Calculated properties

Formula, Space group, System, Method, Remark, Result
AgIn8, I4/mmm, -, PET-MAD-S 1.6 (machine-learned potential), -, energy of formation 0.01 eV per atom
ScHf2Zr3N6, C2/m, "(010) surface, 9.6 Å film", PET-OMAD-S (machine-learned potential), -, surface energy 3.06 J/m²
Mn4Pd5Ag, P4/mmm, "Fe_Mn defect (next to 1 Ag, 5 Mn and 8 Pd), doped with 25% iron", r2SCAN, not the ground state, density of states within about 0.4 eV of the Fermi level 0.422 states/eV per atom; spin polarisation near the Fermi level -41.66 %; net spin moment of the cell 17.55 μB; largest spin moment on one atom 4.262 μB
La2Pt4NiGa3, C222, -, HSE06, -, density of states within about 0.4 eV of the Fermi level 0.414 states/eV per atom
Ag4CuIn, P3m1, -, AM05, -, density of states within about 0.2 eV of the Fermi level 0.242 states/eV per atom
CaPd2GaGe, P4/nmm, -, r2SCAN, -, density of states within about 0.2 eV of the Fermi level 0.513 states/eV per atom
Ge2Sn2STe3, P4mm, -, SOGGA, -, volume 26.3 Å³ per atom
ZrPtGa2, Pnma, "(001) surface, 4.9 Å film", vdW-DF3-opt2, doubtful: it includes the strain energy of another functional's geometry, surface energy 1.75 J/m²
Pd3CuGa2, P4/mmm, "Pt_Cu defect, site fraction 1/4", PBEsol, -, density of states within about 0.4 eV of the Fermi level 0.351 states/eV per atom
AgCu2GaTe4, Amm2, -, PBEsol, -, computed band gap 0.00 eV
CuGeNO, Pmc21, -, SOGGA, -, mean electron mass 0.52 electron masses
PtAg2 (10-11), P-3m1, film 9.2 angstroms in thickness, r2SCAN+SOC, doubtful, density of states within about 0.2 eV of the Fermi level 0.423 states/eV per atom